Computed values

DFT-r2SCAN gives double perovskite Sr₂GdRuO₆ (remark: not the ground state) a computed widest band gap in the vicinity of the Fermi level of 0.977 eV and a computed HOMO-LUMO gap of 0.977 eV.
DFT-HSE06 predicts that a neutral arsenic-on-phosphorus antisite defect (site 3 of 4) in Ga₆P₄AsSb (P3m1, no. 156) (simulation box of 36 atoms) has a computed widest band gap in the vicinity of the Fermi level of 0.615 eV and a computed HOMO-LUMO gap of 0.615 eV.
DFT-r2SCAN predicts that the (100) BaGa₂Al₄ surface (Cmmm, no. 65) (film thickness 9.0 Å) (remark: doubtful) has a near-Fermi-level density of states (DOS, window half-width ≈ 0.2 eV) of 0.385 states/eV per atom.
r2SCAN+rVV10 gives a tellurium dopant on an iodine site in Sr₂OI₂ (Ibam, no. 72) (site fraction 1/12) a total spin moment ms of the cell of 1 μ_B and a largest on-site spin moment of 0.593 μ_B.
rVV10 gives a neutral germanium-site vacancy (site 2 of 2) in Ge₂BiGaTe₅ (R3m, no. 160) (simulation box of 36 atoms) a near-Fermi-level density of states (DOS, window half-width ≈ 0.4 eV) of 0.473 states/eV per atom.
DFT-PBEsol gives Si substituting for Au in NbAu2 (P6/mmm) (1 in 18) (remark: doubtful) an energy of substitution of 0.54 eV.
DFT-PBEsol predicts that the (100) Fe₄Pt₂Pd₂Ni surface (C2/m, no. 12) (film thickness 21.5 Å) has a vacuum work function of 4.59 eV.
DFT-PBEsol predicts that TaB2 (I41/amd) has a near-Fermi-level density of states (DOS, window half-width ≈ 0.2 eV) of 0.298 states/eV per atom.
HISS+SOC gives ZrSnO₄ (I4̄m2, no. 119) a computed band-gap energy of 5.94 eV.
DFT-PBEsol predicts that the (110) HfTiMoPd surface (P4mm, no. 99) (film thickness 4.6 Å) has an E_surf of 2.14 J/m2.
DFT-r2SCAN gives the (101) surface of tetragonal TlS (I4/mcm) (10.2 Å film) an ionisation energy of 5.09 eV.
r2SCAN+D3(BJ)-ATM gives P substituting for N (site 3 of 3) in Ti5NbC3N3 (P3m1) (1 in 12) a near-Fermi-level density of states (DOS, window half-width ≈ 0.4 eV) of 0.331 states/eV per atom.
r2SCAN+D3(BJ) predicts that body-centered cubic V has a near-Fermi-level density of states (DOS, window half-width ≈ 0.4 eV) of 1.576 states/eV per atom.
DFT-HSE06 gives an arsenic dopant on an antimony site in RbKNaSb (P3̄m1, no. 164) (site fraction 1/8) an a-axis length of 5.639 angstrom, a c of 11.35 angstrom, an average nearest-neighbor distance at the 11-coordinate dopant site of 3.566 angstrom and a relative change in mean atomic volume of -1.613 %.
DFT-HSE06 predicts that a germanium dopant on a phosphorus site in wurtzite-derived Zn₂PN₃ (site fraction 1/6) (remark: doubtful: it includes the strain energy of another functional's geometry) has an energy of substitution of 3.90 eV.
DFT-r2SCAN predicts that an iridium dopant on a cobalt site in Co₂AlSi₂ (P3̄m1, no. 164) (site fraction 1/18) has an energy of substitution of -0.14 eV.